Simulation summary

uncovered (0001) face of ruthenium, C atom (bonded to 3 H and N; one of 3 alike) of intact adsorbed AlH3(NMe3), coverage 0.99 per nm² / r²SCAN on r²SCAN+rVV10 geometries / ground-state Bader charge of C: 0.24 e
O-covered Mo(110) (0.50 ML, threefold sites, 2×1), C atom (in C3H8N; bonded to 3 H and N) of reacted Zr(NEtMe)4 (split into C9H24N3Zr (on Mo and O) and C3H8N (on Mo)), coverage 0.55 per nm² / r²SCAN on r²SCAN+rVV10 geometries (remark: other products may be lower) / ground-state Bader charge of C: 0.29 e / final-state Bader charge of C, including the core-hole charge: -0.80 e / adsorbate Bader electron gain in the core-hole state (overstates charge transfer): 0.51
bare rutile SnO2(110), C atom (in C5HF6O2; bonded to O and 2 C; one of 2 alike) of reacted hexafluoroacetylacetone (enol) (split into C5HF6O2 (on Sn) and H (on O)), coverage 0.78 per nm² / r²SCAN on r²SCAN+rVV10 geometries (remark: other products may be lower; less sure, as electrons probably drifted into a level that the hole pulls down) / final-state Bader charge of C, including the core-hole charge: -0.28 e / adsorbate Bader electron gain in the core-hole state (overstates charge transfer): 0.30
amorphous Al2O3 with 7.2 F per nm², C atom (bonded to O and 2 C; one of 2 alike) of intact adsorbed hexafluoroacetylacetone (enol), coverage 0.90 per nm² / r²SCAN on r²SCAN+rVV10 geometries (remark: one small patch, and a learned potential made the glass; the surface is metastable, as it has a lower form; less sure, as electrons probably drifted into a level that the hole pulls down) / final-state Bader charge of C, including the core-hole charge: -0.26 e / adsorbate Bader electron gain in the core-hole state (overstates charge transfer): 0.27
pristine p(2×2)-reconstructed Ge(100) with buckled dimers, C atom (bonded to O and 2 C, and to Ge of the surface) of intact adsorbed hexafluoroacetylacetone (enol), coverage 0.78 per nm² / r²SCAN on r²SCAN+rVV10 geometries / ground-state Bader charge of C: 0.33 e / final-state Bader charge of C, including the core-hole charge: -0.57 e / adsorbate Bader electron gain in the core-hole state (overstates charge transfer): 0.49
amorphous HfO2 bearing 6.7 fluorine atoms per square nanometer, C atom (bonded to H and 2 C) of intact adsorbed acetylacetone (enol), coverage 0.84 per nm² / r²SCAN on r²SCAN+rVV10 geometries (remark: one small patch, and a learned potential made the glass; the surface is metastable, as it has a lower form) / ground-state Bader charge of C: 0.10 e / final-state Bader charge of C, including the core-hole charge: -1.25 e / adsorbate Bader electron gain in the core-hole state (overstates charge transfer): 0.11
bare diamond(100), with symmetric dimers (2×1), surface C atom (bonded to 3 C, and to Si of the adsorbate; 0.2 Å above the adsorbate-free surface's top heavy atom) beside reacted SiCl4 (split into Cl3Si (on C) and Cl (on C)), coverage 0.99 per nm² / r²SCAN on r²SCAN+rVV10 geometries (remark: other products may be lower) / ground-state Bader charge of C: -0.62 e / final-state Bader charge of C, including the core-hole charge: -1.17 e
TaN(100) (cubic, clean, distorted), C atom (bonded to 3 H and N; one of 10 alike) of intact adsorbed Ta(NMe2)5, coverage 0.65 per nm² / r²SCAN on r²SCAN+rVV10 geometries (remark: the thin slab distorts; the surface is metastable, as it has a lower form; partly dissociated, with a bond stretched by over 18%) / ground-state Bader charge of C: 0.31 e / final-state Bader charge of C, including the core-hole charge: -0.80 e / adsorbate Bader electron gain in the core-hole state (overstates charge transfer): 0.53 / difference between the highest and lowest initial-state C 1s shifts of like atoms: 0.53 eV
bare Cu2O(111) surface, C atom (in C4H10AlO; bonded to 3 H and Al) of reacted AlMe2(OiPr) (split into C4H10AlO (on Cu and O) and CH3 (on O)), coverage 0.81 per nm² / r²SCAN on r²SCAN+rVV10 geometries (remark: another termination may be more stable; the surface is metastable, as it has a lower form; includes a rearrangement of the slab; other products may be lower) / ground-state Bader charge of C: -0.70 e / final-state Bader charge of C, including the core-hole charge: -1.38 e / adsorbate Bader electron gain in the core-hole state (overstates charge transfer): 0.11
Si(100)-(2×1), with one F on each dimer atom, C atom (in C4H10Al; bonded to 2 H, C and Al; one of 2 alike) of reacted AlEt3 (split into C4H10AlF (with F from the slab, on F) and C2H5 (on Si)), coverage 0.85 per nm² / r²SCAN on r²SCAN+rVV10 geometries (remark: other products may be lower) / ground-state Bader charge of C: -0.67 e / final-state Bader charge of C, including the core-hole charge: -1.33 e / adsorbate Bader electron gain in the core-hole state (overstates charge transfer): 0.10 / difference between the highest and lowest initial-state C 1s shifts of like atoms: 0.09 eV
α-cristobalite SiO2(101) slab with single (Q3) silanols at a coverage of 4.9 nm⁻², C atom (in C7H9MgO3; bonded to H and 2 C; C-C 1.37 to 1.50 Å) of the adsorbed product of the step O-Mg(EtCp)* + O3 → O-Mg(EtCpO3)* (earlier: Mg(EtCp)2 binds at O-H and loses EtCp as EtCpH), coverage 0.61 per nm² / r²SCAN on r²SCAN+rVV10 geometries (remark: the product may have lower forms) / ground-state Bader charge of C: -0.05 e / final-state Bader charge of C, including the core-hole charge: -1.24 e / adsorbate Bader electron gain in the core-hole state (overstates charge transfer): 0.12
W(110), with half a layer of O in threefold hollows (2×1), C atom (in C2H5; bonded to 3 H and C) of the adsorbed product of the step ZnEt2 → ZnEt* + Et*, coverage 0.88 per nm² / r²SCAN on r²SCAN+rVV10 geometries (remark: the product may have lower forms) / ground-state Bader charge of C: -0.01 e / final-state Bader charge of C, including the core-hole charge: -1.12 e / adsorbate Bader electron gain in the core-hole state (overstates charge transfer): 0.48
hydroxylated wurtzite ZnO(0001), with 5.6 bridging OH per nm², C atom (in C4H10AlO; bonded to H, O and 2 C) of the adsorbed product of the step O-H* + AlMe2(OiPr) → O-AlMe(OiPr)* + CH4, coverage 0.92 per nm² / r²SCAN on r²SCAN+rVV10 geometries (remark: the slab has an unscreened polarization field; the product may have lower forms) / ground-state Bader charge of C: 0.56 e / final-state Bader charge of C, including the core-hole charge: -0.56 e / adsorbate Bader electron gain in the core-hole state (overstates charge transfer): 0.15
4H-SiC (P63mc), Be on Si's site next to vanadium (V, which isn't a vacancy) on Si's site, 4H polytype, charge -1, on the Si site with 4 C at 1.88 to 1.89 Å and the Si site with 4 C at 1.89 to 1.90 Å, atom: C with 1 V at 1.83 Å, 2 Si at 1.85 to 1.86 Å and 1 Be at 2.05 Å, 1.8 Å from the defect / DFT-r2SCAN / ground-state Bader charge of C: -2.15 e / defect-induced change in the Bader charge on carbon: 0.58 e
(0001) face of beta-Si3N4 bearing 6.0 NH2 and 6.0 NH species per square nanometre, C atom (in a molecule with no bond to the surface; bonded to H and 2 C; one of 4 alike) of intact adsorbed benzotriazole, coverage 0.67 per nm² / r²SCAN on r²SCAN+rVV10 geometries / ground-state Bader charge of C: -0.04 e / final-state Bader charge of C, including the core-hole charge: -1.23 e / adsorbate Bader electron gain in the core-hole state (overstates charge transfer): 0.09 / difference between the highest and lowest initial-state C 1s shifts of like atoms: 0.10 eV